First-principles data

The recoil ejection of SiF from the surface of F-modified (100) Si (2×1 reconstruction, starting termination of one H per dimer atom, 6.8 F-for-H substitutions per nm²) (kick along the outward normal to the group SiF as a whole, which has 3 Si-Si bonds to the surface and whose Si lies 1.51 Å below the highest atom, 1.18 nm² cell at 0 K) was studied in r2SCAN molecular dynamics (remark: this method missed its lab check on differences between elements' cohesive energies; the threshold for a recoil of one of its atoms alone could be quite different), where its minimum recoil kinetic energy needed to escape the surface equals 8.16 eV and its threshold recoil energy divided by the unrelaxed removal energy equals 1.30. The recoil ejection of O from the surface of rearranged form of α-cristobalite SiO2(101) with NH2 (kick along the outward normal to the O atom, which has 2 O-Si bonds to the surface and lies 2.29 Å below the highest atom, 1.63 nm² cell at 0 K) was studied in r2SCAN molecular dynamics (remark: not checked against measurements), where its minimum recoil kinetic energy needed to escape the surface equals 11.7 eV and its threshold recoil energy divided by the unrelaxed removal energy equals 1.24. Within r2SCAN molecular dynamics, the recoil ejection of Si from the surface of rearranged form of amorphous Si3N4 with NH2 and NH (kick along the outward normal to the Si atom, which has 4 Si-N bonds to the surface and lies 3.29 Å below the highest atom, 1.16 nm² cell at 0 K) (remark: not checked against measurements; it probably has to squeeze past another atom; a learned potential made the glass) is found to have a minimum recoil kinetic energy needed to escape the surface of 18.6 eV and a threshold recoil energy divided by the unrelaxed removal energy of 1.26. Within r2SCAN molecular dynamics, the recoil ejection of Si from the surface of pristine Si₀.₅Ge₀.₅(100) in the p(2×2) asymmetric-dimer configuration (kick along the outward normal to the Si atom, which has 3 Si-Ge bonds to the surface and lies 0.88 Å below the highest atom, 1.22 nm² cell at 0 K) (remark: not checked against measurements) is found to have a minimum recoil kinetic energy needed to escape the surface of 6.22 eV and a threshold recoil energy divided by the unrelaxed removal energy of 1.05.